1. monoclinic BiNa₃O₄ (101̄) (P2/c, monoclinic), atoms: as cut: r2SCAN+rVV10 semi-local DFT ionization potential (IP) 5.66 eV, electron affinity at the semilocal level 4.00 eV
2. orthorhombic NdBO₃ (101) (Pnma, orthorhombic), against: SiC: r2SCAN (remark: 4f levels left out) semi-local DFT ionization potential (IP) 5.98 eV, electron affinity at the semilocal level 0.72 eV
3. 6H-SiC (112̄0) (P6₃mc, hexagonal), atoms: as cut, against: water: r2SCAN+rVV10 semi-local DFT ionization potential (IP) 5.99 eV, electron affinity at the semilocal level 3.63 eV; vs observed: SiC (6H, P63mc): electron affinity = 3.8 eV; SiC (phase not stated): ionisation energy = 6.5 eV (approximate value)
4. monoclinic TaLaO₄ (100), atoms: as cut: r2SCAN semi-local DFT ionization potential (IP) 5.17 eV, electron affinity at the semilocal level 1.21 eV
5. trigonal PrRb₂Te₂Br (011̄2) (P3̄m1, trigonal), against: GaAs: r2SCAN+rVV10 (remark: 4f levels left out) semi-local DFT ionization potential (IP) 4.57 eV, electron affinity at the semilocal level 2.77 eV
6. orthorhombic InO₄N (100) (Aem2, orthorhombic): r2SCAN+rVV10 semi-local DFT ionization potential (IP) 8.83 eV, electron affinity at the semilocal level 6.71 eV
7. orthorhombic AlLiRb₂As₂ (010) (Ibam, orthorhombic): r2SCAN+rVV10 semi-local DFT ionization potential (IP) 1.74 eV, electron affinity at the semilocal level -0.11 eV
8. hexagonal NdCsTe₂ (0001) (P6₃/mmc, hexagonal): r2SCAN+rVV10 (remark: about 2.3 eV more on a face of like energy; 4f levels left out) semi-local DFT ionization potential (IP) 1.90 eV, electron affinity at the semilocal level 0.40 eV
9. monoclinic GaInNa₂Ge₄N₈ (010) (Pc, monoclinic): r2SCAN+rVV10 semi-local DFT ionization potential (IP) 5.18 eV, electron affinity at the semilocal level 3.21 eV
10. BaGeO3 (P212121), (001) surface: r2SCAN semi-local DFT ionization potential (IP) 5.80 eV, electron affinity at the semilocal level 1.41 eV
11. λ-LaBO₃ (101): r2SCAN+rVV10 semi-local DFT ionization potential (IP) 5.95 eV, electron affinity at the semilocal level 0.63 eV
12. CsMgScSe2S (P2/m), (100) surface, atoms: as cut: r2SCAN+rVV10 semi-local DFT ionization potential (IP) 4.58 eV, electron affinity at the semilocal level 3.19 eV
13. NaAlTe2 (Fdd2), (100) surface, against: water: r2SCAN+rVV10 semi-local DFT ionization potential (IP) 5.30 eV, electron affinity at the semilocal level 2.58 eV
14. CsRbLiGaAs2 (C2/m), (001) surface: r2SCAN+rVV10 semi-local DFT ionization potential (IP) 1.55 eV, electron affinity at the semilocal level 0.19 eV
15. YScBr3 (C2/m), (20-1) surface, against: TiO2: r2SCAN+rVV10 semi-local DFT ionization potential (IP) 4.18 eV, electron affinity at the semilocal level 3.44 eV
16. alpha-GaO₂H (010) (Pnma, orthorhombic): r2SCAN+rVV10 semi-local DFT ionization potential (IP) 7.90 eV, electron affinity at the semilocal level 3.53 eV
17. tetragonal In₂LiAsTe₂ (001) (P4̄m2, tetragonal), against: TiO2: r2SCAN+rVV10 semi-local DFT ionization potential (IP) 4.38 eV, electron affinity at the semilocal level 3.43 eV
18. rhombohedral Cs₃BSe₃ (011̄2) (R3̄c, rhombohedral): r2SCAN semi-local DFT ionization potential (IP) 3.90 eV, electron affinity at the semilocal level 1.43 eV
19. orthorhombic Sn₂GeS₃ (100) (Pnma, orthorhombic), against: TiO2: r2SCAN+rVV10 (remark: about 0.4 eV less on a face of like energy) semi-local DFT ionization potential (IP) 4.88 eV, electron affinity at the semilocal level 4.01 eV
20. CaPb2MgTe2O12 (P-3), (0001) surface: r2SCAN+rVV10 semi-local DFT ionization potential (IP) 9.25 eV, electron affinity at the semilocal level 7.22 eV
21. orthorhombic TbCsTeI₂ (101) (Pnma, orthorhombic), against: Si: r2SCAN+rVV10 (remark: 4f levels left out) semi-local DFT ionization potential (IP) 5.36 eV, electron affinity at the semilocal level 3.04 eV
22. rhombohedral Sr₄Hf₃SiB₈O₂₄ (011̄2) (R3̄, rhombohedral): r2SCAN+rVV10 semi-local DFT ionization potential (IP) 7.08 eV, electron affinity at the semilocal level 1.46 eV
23. triclinic BiPb₂TlCs₄F₁₂ (121) (P1̄, triclinic): r2SCAN semi-local DFT ionization potential (IP) 5.23 eV, electron affinity at the semilocal level 1.96 eV
24. orthorhombic TiNiF₈ (001) (Pnma, orthorhombic): r2SCAN+rVV10 (remark: a learned potential puts a cut that couldn't be used 0.08 J/m² lower) semi-local DFT ionization potential (IP) 10.50 eV, electron affinity at the semilocal level 8.93 eV
25. orthorhombic TaHfLaO₆ (100) (Pna2₁, orthorhombic), against: SiC: r2SCAN semi-local DFT ionization potential (IP) 6.74 eV, electron affinity at the semilocal level 2.12 eV
26. trigonal Ca₃TeO₆ (0001) (P3̄1c, trigonal): r2SCAN semi-local DFT ionization potential (IP) 5.47 eV, electron affinity at the semilocal level 1.51 eV
27. triclinic AlGa₃Nd₄Sr₄O₁₆ (010) (P1, triclinic), against: CdTe: r2SCAN+rVV10 (remark: a learned potential puts a cut that couldn't be used 0.14 J/m² lower; 4f levels left out) semi-local DFT ionization potential (IP) 6.34 eV, electron affinity at the semilocal level 2.22 eV
28. monoclinic Hg₃H₅F₅O₃ (001) (P2₁, monoclinic): r2SCAN+rVV10 semi-local DFT ionization potential (IP) 8.42 eV, electron affinity at the semilocal level 6.35 eV
29. monoclinic BeHgO₂ (001) (P2₁, monoclinic), against: Si: r2SCAN+rVV10 semi-local DFT ionization potential (IP) 6.94 eV, electron affinity at the semilocal level 5.43 eV
30. orthorhombic DyK₅O₄ (101) (Pmmn, orthorhombic): r2SCAN (remark: 4f levels left out) semi-local DFT ionization potential (IP) 2.79 eV, electron affinity at the semilocal level 0.28 eV
31. BSe (R-3m), (0001) surface: r2SCAN+rVV10 semi-local DFT ionization potential (IP) 4.76 eV, electron affinity at the semilocal level 2.92 eV
32. TlMgF3 (Pm-3m), (100) surface: r2SCAN+rVV10 semi-local DFT ionization potential (IP) 6.10 eV, electron affinity at the semilocal level 1.53 eV